Computed values

AlSb (F-43m), interstitial Ni, neutral, 1e20 defects/cm³, 300 K, relaxation-time approximation; PBEsol (partly with r2SCAN force constants) + T-matrix and Boltzmann transport (remark: the same calculation in r2SCAN missed its lab check); frequency at which the cumulative κ$_L$ reaches 50% of its total 1.0 THz; phonon mean free path ℓ at which the normalised accumulated κ is 50% 640 nm
gaseous NBr3, name: nitrogen tribromide; ωB97M-V//ωB97X-D3(BJ) (remark: not checked against measurements; spin-contaminated); vertical electron detachment energy of the anion 3.32 eV
cubic Si (Fd$\bar{3}$m, No. 227), Bi substituting for Si at the 90° Shockley partial, Burgers vector 1/6⟨112⟩, line along ⟨110⟩, glide plane (111), core structure: glide set, with the double-period reconstruction, one defect per 15.4 Å of line; HSE06 on r2SCAN geometries (remark: the same calculation in r2SCAN missed its lab check); defect–dislocation binding energy at E$_F$ = E$_V$ + 0.09 eV, positive for attraction 0.46 eV; defect–dislocation binding energy at E$_F$ = E$_V$ + 0.97 eV, positive for attraction 0.46 eV
4H-SiC, Ti at the Si position neighboring a C self-interstitial, 4H polytype, charge 0, Cs symmetry, local vibrational mode: the highest of 3, mainly a stretch of C-C; PBEsol at r2SCAN's lattice; wave number within the harmonic approximation 1511 cm^-1
α-quartz SiO$_2$ (P3$_2$21, No. 154), Al at the Si position neighboring F at the O position, charge 0, atom: Al with 3 O at 1.68 to 1.70 Å and 1 F at 1.89 Å, part of the defect; r2SCAN ΔSCF (remark: such values missed their lab check, which had only other elements); Al 2p core-level binding energy shift relative to substitutional Al on the Si site in charge state -1 2.15 eV; initial-state Al 2p binding-energy shift with respect to the Al_Si defect with charge -1 2.05 eV; core-hole screening contribution to the Al 2p binding-energy shift with respect to substitutional Al_Si with charge -1 0.10 eV
H-covered InP(001), 2×2 reconstructed, reaction In(CH3)3(g) + H* → In(CH3)2* + CH4(g) (exchange with a surface group; the molecule's C atom bonds to the surface group's H atom, and the rest of the molecule stays on the surface) at a surface P atom, one H adsorbed on each dimer, 1.39 nm² slab cell; transition-state theory on RPBE//r2SCAN+rVV10 (remark: not checked against measurements); log10 of the reaction rate per free site in s⁻¹ from the gas at 1 Torr and 400 °C -7.4; log10 of the reaction rate per free site in s⁻¹ from the gas at 1 Torr and 550 °C -6.0; log10 of the reaction rate per free site in s⁻¹ from the gas at 1 Torr and 700 °C -5.0
sapphire (Al$_2$O$_3$), Si at the Al position neighboring an Al vacancy defect, in the q = -2 charge state; DFT (r2SCAN) (remark: such values missed their lab check, which had only other elements); initial-state chemical shift of the aluminum 2p binding energy for one atom 1.1 Å from the centre of the defect, referenced to the perfect lattice -0.73 eV; initial-state chemical shift of the aluminum 2p binding energy for one atom 5.5 Å from the centre of the defect, referenced to the perfect lattice -1.37 eV; initial-state chemical shift of the aluminum 2p binding energy for one atom 5.9 Å from the centre of the defect, referenced to the perfect lattice -0.94 eV
RuCl4* dissociation to RuCl3* + Cl* at the (0001) surface of ruthenium; harmonic transition-state theory on r2SCAN+rVV10//rev-vdW-DF2 (remark: the same calculation in rev-vdW-DF2 missed its lab check on barriers; may be bound too weakly, as this method favours another spin; it probably has a faster way to split; further bonds break past the saddle); log₁₀ of the forward rate constant k$_f$ (s⁻¹) at 200 °C 10.0; log₁₀ of the forward rate constant k$_f$ (s⁻¹) at 300 °C 10.5; log₁₀ of the forward rate constant k$_f$ (s⁻¹) at 400 °C 10.9; log10 of the backward rate constant in site⁻¹ s⁻¹ at 300 °C and unit coverages 9.7; log10 of the fraction of gas-phase collisions with the surface that lead to reaction at 300 °C 0.0
($\bar{1}$11) crystal plane of beta-phase ZrF$_4$, as a surface, reaction Zr* + 4 F* + 3 SiBr4(g) → Zr vacancy + ZrFBr3(g) + 3 SiFBr3(g) at a top Zr atom (originally bonded to 6 F), periodic surface cell, 1.80 nm² in area; r2SCAN+rVV10 (remark: this method missed its lab check on which materials etch); overall reaction energy per atom removed 1.63 eV
the gas-phase dissociative ionization e⁻ + SiMe2Cl2 → SiMeCl2 + CH3⁺ + 2 e⁻; B2GP-PLYP-D3(BJ)//ωB97X-D3(BJ) (remark: not checked against measurements); 0 K thermochemical threshold energy 13.67 eV
gaseous CH2OMe⁻, singlet, rearranged, anion of: methoxymethyl radical; ωB97X-D3(BJ); minimum internuclear distance r$_{min}$(C–H) 1.097 Å; minimum internuclear distance r$_{min}$(C–O) 1.337 Å
gallium dangling bond back-bonded to three nitrogen atoms near the interface of SiO$_2$ on polar GaN faces, 0.7 Å into the GaN from interface 1, the Ga face, (0001), of GaN against SiO2, total charge 0, reaction: Ga• + H2 → Ga-H + H; RPBE (remark: one path at one site in one model; the released atom ends up bonded, not free; not checked against measurements); forward barrier height 0.90 eV; reverse activation energy 0.02 eV; reaction energy 0.88 eV
InGaZnO$_4$ (amorphous, low density, 5.24 g/cm³), O atom (bonded to 1 In and 2 Ga at 1.86 to 2.03 Å), undefected host, quenched structure no. 4; DFT (r2SCAN) (remark: such values missed their lab check; a learned potential made the glass); C_Q(¹⁷O) 5.20 MHz; asymmetry parameter of the nuclear quadrupole interaction 0.35
bixbyite Y$_2$O$_3$, Ru at the Y position, substitutional site 8a, coordination number 6 with O ligands, mean bond length at the site 2.28 Å; DD-RSH-CAM (remark: less sure for a partly filled d or f shell; the host's gap may be too wide); (2+/+) charge transition level above the VBM 2.66 eV; (2+/+) charge transition level below the CBM 4.42 eV; (+/0) charge transition level above the VBM 3.75 eV; (+/0) charge transition level below the CBM 3.33 eV; (0/-) charge transition level above the VBM 4.79 eV; (0/-) charge transition level below the CBM 2.29 eV
amorphous Si$_2$N$_2$O with one added Al atom, net charge 0, mean of per-cell minimum-energy sites; DD-PBE0 on r2SCAN geometries (remark: not checked against measurements; a learned potential made the glass; charge or spin leaves the guest in some cells; the guest binds to a flaw of the glass in some cells; the glass settled further in some cells); incorporation energy relative to an isolated Al atom -3.10 eV
AlCl3 adsorbed on germanium (100)-(2×1) terminated with one H per dimer atom, associative (non-dissociative) adsorption at 0.78 nm⁻²; r2SCAN+rVV10; distortion energy of the surface on adsorption 0.14 eV; ΔE$_{def}$ of the adsorbate 0.26 eV; interaction energy between the distorted adsorbate and distorted surface -1.27 eV; nonlocal dispersion component of E$_{ads}$ -0.32 eV; ΔZPE_ads 0.02 eV; highest adsorbate harmonic frequency 581 cm^-1
gaseous TiBr3, name: titanium tribromide; ωB97M-V//ωB97X-D3(BJ) (remark: not checked against measurements); vertical electron affinity 1.99 eV; EA (adiabatic) 2.45 eV; vertical electron detachment energy of the anion 2.87 eV
bare W(110), tetrakis(dimethylamido)molybdenum adsorbed on a full inhibitor layer of butanethiol (bound by BuSH → C4H9* + S* + ½ H2; 2.7 per nm²), 1.48 nm² cell; r2SCAN+rVV10; shortest H···H distance between the molecule and an inhibitor 2.14 Å; precursor Mo height above the top non-hydrogen atom of the undisturbed layer 2.4 Å; net Bader charge on the adsorbed molecule 0.20 e
wurtzite GaN, Cu at the Ga position, charge 0, spin 1, about Cs symmetry, nucleus: Ga with 4 N at 1.94 to 1.95 Å, 3.23 Å from the atom with the most spin, mean of 2 alike; r2SCAN on HSE06 geometries; ⁶⁹Ga nuclear quadrupole coupling eQV_zz/h -3.63 MHz; local spin population from Voronoi analysis -0.001 electrons
pristine TiN (100) facet, Ta atom (bonded to 5 N, and to N of the surface) of intact adsorbed Ta(NMe2)5, at a coverage of 0.86/nm²; r2SCAN on r2SCAN+rVV10 geometries; Bader atomic charge q(Ta) in the electronic ground state 2.36 e; Ta Bader charge (core-hole state, incl. hole charge) 1.87 e; core-hole-induced increase in the adsorbate's Bader electron count (overestimates CT) 1.20
Mo (100); DFT (PBEsol); mean d-band energy of surface-layer Mo relative to the Fermi energy -0.02 eV
reaction Cu(CH$_3$C(O)CHC(CH$_2$)O)* → Cu* + CH$_3$C(O)CHC(CH$_2$)O* on Al-terminated θ-CuAl$_2$(001); harmonic transition-state theory on r2SCAN+rVV10//rev-vdW-DF2 (remark: the same calculation in rev-vdW-DF2 missed its lab check on barriers; the surface itself rearranges); log10 of the backward rate constant in site⁻¹ s⁻¹ at 300 °C and unit coverages 2.7
H2S adsorbed on bare Ti(0001), coverage 0.84 per nm², reacted: split into S (on Ti) and 2 × H (on Ti), 2 S-H bonds opened; r2SCAN+rVV10 (remark: this method missed its lab check; the slab's magnetism is unchecked; the slab's magnetism is probably much exaggerated; other products may be lower); E$_{ads}$ for reactive adsorption from the gas phase (negative if exothermic) -5.91 eV
orthorhombic Si$_2$N$_2$O (Cmc2$_1$, No. 36), N on the O site, lowest-energy structure taken separately for each charge; DD-r2SCAN (remark: not checked against measurements); Ω$_{rel}$ at q = 0 3.0 Å^3